DFT results

rev-vdW-DF2 run on ScGe₂SbS₅ (space group No. 156), ε_biax = +2% in the (0001) plane finished: out-of-plane strain normal to (0001) = -1.493 %
r²SCAN run on CuIn₂SnO₆ (space group No. 187), ε_biax = -1% in the (0001) plane finished: out-of-plane strain normal to (0001) = 1.081 %
PBE run on MgZn₅O₆ (space group No. 146), ε_biax = -1% in the (0001) plane finished: out-of-plane strain normal to (0001) = 0.927 %
PBEsol run on In₅Sb₄Bi (space group No. 160), ε_biax = +0.8% in the (0001) plane finished: out-of-plane strain normal to (0001) = -0.506 %
PBEsol run on Ga₇AlN₈ (space group No. 156), ε_biax = -2% in the (0001) plane finished: out-of-plane strain normal to (0001) = 0.979 %
r²SCAN run on YLaCl₆ (space group No. 174), ε_biax = +2% in the (0001) plane finished: out-of-plane strain normal to (0001) = -1.950 %
PBEsol run on MgCdZnO₃ (space group No. 156), ε_biax = -2% in the (0001) plane finished: out-of-plane strain normal to (0001) = 1.518 %
PBEsol run on Al₂InGa₃Sb₆ (space group No. 157), ε_biax = +1.2% in the (0001) plane finished: out-of-plane strain normal to (0001) = -0.525 %
PBEsol run on ScInGa₂O₆ (space group No. 146), ε_biax = -0.75% in the (0001) plane finished: out-of-plane strain normal to (0001) = 0.668 %
PBE+D3(BJ) run on WMoS₂Se₂ (space group No. 187), ε_biax = +3% in the (0001) plane finished: out-of-plane strain normal to (0001) = -1.021 %
PBEsol run on ScAlO3 (space group R3), -1% biaxial strain in the (0001) plane finished: out-of-plane strain normal to (0001) = 0.789 %
PBE run on Ti₄C₃N (space group No. 166), ε_biax = -3% in the (0001) plane finished: out-of-plane strain normal to (0001) = 1.578 %